β-Ga2O3, Sn-Ca pair (Sn_{Ga}–Ca_{Ga}), charge +1, spin 1/2, on the Ga site with 6 O at a mean 2.00 Å and the Ga site with 6 O at a mean 2.00 Å, about C1 symmetry, nucleus: Ga with 6 O at 1.94 to 2.08 Å, 4.38 Å from the atom with the most spin; PBEsol on HSE06 geometries; ⁶⁹Ga quadrupole coupling constant 11.0 MHz; site spin magnetisation (Voronoi-cell integration) 0.000 electrons
hexagonal GaN, Cd-Ca pair (Cd_{Ga}–Ca_{Ga}), charge +1, spin 3/2, about C1 symmetry, nucleus: Ga with 4 N at 1.91 to 1.95 Å, 4.09 Å from the atom with the most spin; r2SCAN on HSE06 geometries (remark: a state with opposed spins is lower; the ground state is unsure); ⁶⁹Ga quadrupole coupling constant -8.45 MHz; site spin magnetisation (Voronoi-cell integration) -0.005 electrons